1. orthorhombic Y2S2Se [Immm, #71], (100) face, 12.0 Å thick film: HSEsol theoretical smallest direct gap 2.309 eV
2. Ti3Ru4Al, thin (100)-oriented layer, thickness ≈ 9 Å, indexed as {110} in the underlying cubic cell: LDA work function 4.51 eV
3. tetragonal YSi2, silver incorporated on the yttrium sublattice (Ag_Y), substituted fraction x = 1/18: r2SCAN density of states within about 0.4 eV of the Fermi level 0.414 states/eV per atom
4. monoclinic ordered CaHf0.5Zr0.5Sb2 [P2/m, #10], bismuth incorporated on the antimony sublattice (Bi_Sb) (next to 3 Ca, 1 Hf and 2 Zr), substituted fraction x = 1/16: r2SCAN substitution energy 0.55 eV
5. rhombohedral Ba8Sr6Ir [R-3, #148], neutral strontium vacancy defect (Vac_Sr), 30-atom supercell, elemental reference states: r²SCAN+SOC (remark: doubtful: it includes the strain energy of another functional's geometry) formation energy 0.98 eV
6. tetragonal UOS [P4/nmm, #129], arsenic incorporated on the sulfur sublattice (As_S), substituted fraction x = 1/8: r2SCAN substitution energy 2.54 eV
7. tetragonal CrMn2Ni [P4/mmm, #123], (110) face, 6.1 Å thick film: PBEsol+DMFT largest lasting moment of a d shell in the paramagnet 3.276 μB, largest instantaneous moment of a d shell 3.503 μB
8. cubic Pd6BBi2 [Fm-3m, #225], (111) face, 4.8 Å thick film: r2SCAN work function 4.52 eV
9. trigonal Mg2NiO3 [P-3m1, #164], neutral oxygen vacancy defect (Vac_O) (next to 3 Mg and 3 Ni), periodic cell with 54 atoms: M05-2X theoretical widest gap near the Fermi level 3.820 eV, theoretical gap between filled and empty levels 0.000 eV, net spin moment of the cell 16 μB, largest spin moment on one atom 1.766 μB
10. SrIr2B2 [Fddd], neutral Sr vacancy, 30-atom cell: r2SCAN density of states within about 0.4 eV of the Fermi level 0.194 states/eV per atom
11. orthorhombic Au2Bi2O2SeS [Imma, #74]: SG4 (remark: doubtful: it includes the strain energy of another functional's geometry) energy of mixing from AuBiOS and AuBiOSe in the Cmme structure 5.712 meV/atom
12. tetragonal Zr2WSi2 [P4/mbm, #127], neutral silicon vacancy defect (Vac_Si), 30-atom supercell, elemental reference states: PET-OMAD-S (machine-learned potential) formation energy 3.33 eV
13. SrMg2PtSi [I4mm], (100) surface, 11.0 Å film: r2SCAN theoretical band gap 0.00 eV
14. hexagonal BaAuGe [P-6m2, #187], (11-20) face, 6.7 Å thick film: r2SCAN density of states within about 0.2 eV of the Fermi level 0.758 states/eV per atom
15. monoclinic MgIrO4 [P21/c, #14]: MACE-MPA-0 (machine-learned potential) shear modulus (Hill average) 62.33 GPa, Young's modulus (Hill average) 162.8 GPa, Poisson's ratio (Hill average) 0.306, longitudinal speed of sound in a polycrystal 5.667 km/s, transverse speed of sound in a polycrystal 2.995 km/s, elastic Debye temperature 445.9 K
16. rhombohedral IrRh2Pt [R-3m, #166]: r2SCAN lattice constant a 2.719 Å, lattice constant c 26.69 Å, density 17.29 g/cm³, mean distance to the nearest neighbour 2.683 Å, shortest distance between two atoms 2.672 Å